Simulation summary

Within r2SCAN+rVV10, La₂HCl₃ in C2/m is found to have a per-atom electron population of the occupied La(5d) states of 1.8, a mean energy of the filled lanthanum 5d states measured from the valence band edge of -3.61 eV, a per-atom electron population of the occupied La(4f) states of 0.2, a mean energy of the filled lanthanum 4f states measured from the valence band edge of -3.00 eV, a per-atom electron population of the occupied H(1s) states of 1.1 and a mean energy of the filled hydrogen 1s states measured from the valence band edge of -4.79 eV.
C₁₄H₁₃ClO₄ in P-1 was studied in HSE06, where its calculated minimum direct band gap equals 3.86 eV and its calculated band gap with SOC equals 3.80 eV.
Within r2SCAN, MgZrIn in P63/mmc is found to have a shortest Mg–In bond length of 2.78 Å and a shortest Mg–Zr bond length of 3.21 Å.
Within r2SCAN+U, Cu2NiPaO6 in C2/c is found to have a per-atom electron population of the occupied Pa(5f) states of 1.4, a mean energy of the filled protactinium 5f states measured from the valence band edge of -2.48 eV, a per-atom electron population of the occupied O(2p) states of 4.9 and a mean energy of the filled oxygen 2p states measured from the valence band edge of -3.06 eV.
NiBiO₄ in I4₁md was studied in r2SCAN+U shifted to the HSE06 gap, where its long-wavelength index of refraction equals 3.05, its ion-clamped dielectric constant equals 9.32, its 589 nm refractive index equals 3.38, its optical anisotropy Δn in the long-wavelength limit equals 0.174, its double refraction for 589 nm light equals 1.481 and its direct optical absorption onset E_onset at 1 μm⁻¹ equals 1.32 eV.
PuAcYO₆ in P-31c was studied in r2SCAN+U, where its magnitude of the Pu spin magnetic moment with spin-orbit coupling equals 1.97 μB and its net μ_spin (SOC) equals 1.92 μB per formula unit.
Sn₅La₄Si₂ in P2/m was studied in r2SCAN, where its Re εr at 633 nm wavelength equals -2.5 and its ε″(633 nm) equals 18.
ZnCr₂C in P6₃/mmc was studied in r2SCAN, where its Zn quadrupolar coupling constant CQ (absolute value) equals 19.5 MHz, its highest zero-field quadrupole resonance frequency of the Zn nuclei equals 5.86 MHz, its EFG Vzz (C) equals 0.60 ×10²¹ V/m² and its C-site field-gradient asymmetry parameter equals 0.04.